According to r2SCAN ΔSCF, a germanium interstitial in diamond-cubic germanium (at the measured lattice, charge 0, atom: Ge with 5 Ge at 2.44 to 2.62 Å, bonded to the defect's own Ge) (remark: such values missed their lab check; one k-point can split like atoms by about 0.3 eV) has a Ge 2p core-electron binding energy shift (ΔCEBE) relative to the pristine lattice of 0.10 eV, a Ge 2p BE shift due to initial-state effects, relative to the perfect lattice of 0.20 eV and a core-hole screening component of the germanium 2p XPS chemical shift vs. the defect-free crystal of -0.10 eV.

At the HSE06 ΔSCF on r2SCAN geometries level, a nitrogen-for-silicon substitution in zinc blende Si0.5Ge0.5 (space group F-43m) (an ordered alloy, charge -1, atom: Ge with 1 N at 1.95 Å and 3 Si at 2.39 to 2.47 Å, 1.9 Å from the defect) (remark: such values missed their lab check; metastable, as the same atoms form a lower defect; one k-point can split like atoms by about 0.3 eV) shows a Ge 2p core-electron binding energy shift (ΔCEBE) relative to the pristine lattice of 0.25 eV.